With r2SCAN+rVV10, we obtain for the reaction GeH4(g) → GeH3* + H* (dissociative adsorption) at the two atoms of one dimer (bare Si and bare Si) on Si(001)-(2×1):H surface, apart from the reacting sites (2.36 nm² cell) (remark: this method missed its lab check on barriers) an Ea from the adsorbed state of 0.31 eV, a ΔE‡ measured from the infinitely separated reactants of -0.02 eV, an activation energy for the back reaction of 2.48 eV and an overall energy barrier (largest rise from any state to a later one) of 0.31 eV.

With r2SCAN-D4//rev-vdW-DF2, we obtain for solid Al2(C6H11O)2Cl4 (C6H11O has SMILES [O-]C1CCCCC1) (molecular crystal, space group P-1, 1 formula unit per primitive cell) (remark: the same calculation in rev-vdW-DF2 missed its lab check on differences between like compounds; melting and decomposition are ignored; this method overstates metal-organics' vapor pressures, on average over tenfold) a common logarithm of the equilibrium vapor pressure in Pa at 25 °C of -3.4, a common logarithm of the equilibrium vapor pressure in Pa at 150 °C of 2.9, a common logarithm of the equilibrium vapor pressure in Pa at 200 °C of 4.4, a common logarithm of the equilibrium vapor pressure in Pa at 250 °C of 5.7 and a subl. temp. (VP = 1 mmHg) of 403 K.

Calculations on gaseous MnOF2 (name: difluorooxomanganese) with ωB97X-D3(BJ) yield a Mn partial atomic charge (Hirshfeld) of 0.71 e, an O partial atomic charge (Hirshfeld) of -0.23 e, a Hirshfeld charge q(F) per atom of -0.24 e, a Hirshfeld spin population ρ_spin(Mn) of 2.94, a Hirshfeld spin population ρ_spin(O) of -0.11 and a Hirshfeld spin on each F of 0.09.

With rev-vdW-DF2, we obtain for cyclo[CH2CH2CH2CHCHCH] adsorbed on Mo(321) a minimum adsorbate–surface C–Mo distance of 2.19 Å and a longest C-C bond length in the adsorbate of 1.53 Å.

With r2SCAN, we obtain for a Zn atom (bonded to 4 O; 3.28 Å from the defect) at interstitial H (charge -1; as H on metal; nearest metals Zn at 1.7 Å, In at 1.8 Å, Ga at 2.5 Å, Zn at 3.3 Å and Zn at 3.3 Å) in amorphous InGaZnO4 (cooled at 270 K/ps) (remark: such values missed their lab check; a learned potential made the glass; usually not the lowest form at this charge) a ⁶⁷Zn quadrupole coupling constant (C_Q) of -15.6 MHz and an asymmetry parameter of the nuclear quadrupole interaction of 0.69.

With optB88-vdW//r2SCAN+rVV10, we obtain for the reaction [C2H3O2]* + MoO2Cl2 → Cl* + [C2H3O2]MoO2Cl* at a full inhibitor layer of acetic acid (bound by AcOH → C2H3O2* + ½ H2; 5.6 per nm²) on bare (100) face of TiN (1.78 nm² cell) (remark: not checked against measurements; from a constrained structure, not a true saddle; the adsorbed precursor is ionized, so this holds only at about one per cell) an activation barrier relative to the adsorbed state of 1.08 eV.

Calculations on a missing oxygen atom near the interface of o-Hf0.5Zr0.5O2(100) on a-SiO2 (5.0 Å into the amorphous SiO2 from interface 1, total charge +1, reaction: Si-H-Si → Si-Si + H on a nearby anion) with HSE06 + transition-state theory with a kT/h prefactor (remark: one path at one site in one model; not checked against measurements) yield a log₁₀ of the forward reaction rate (s⁻¹) including zero-point energy at 125 °C of -5.0 and a log₁₀ of the forward reaction rate (s⁻¹) including zero-point energy at 400 °C of 2.5.

Calculations on the reaction HfCl4 → HfCl3* + Cl* at a full inhibitor layer of dichlorodimethylsilane (bound by SiMe2Cl2 → SiC2H6* + 2 Cl*; 2.0 per nm²) on pristine W(110) (1.48 nm² cell, gas at 10 Pa) with transition-state theory on r2SCAN+rVV10 (remark: not checked against measurements; from a constrained structure, not a true saddle; the inhibitors move aside, over an unknown barrier; the product can fall back, so it assumes a further step that takes 1 s; with estimated vibrations) yield a log10 of net reaction events per site per second at 150 °C, disregarding competing reactions of -4.2, a log10 of net reaction events per site per second at 250 °C, disregarding competing reactions of -6.0 and a log10 of net reaction events per site per second at 350 °C, disregarding competing reactions of -7.3.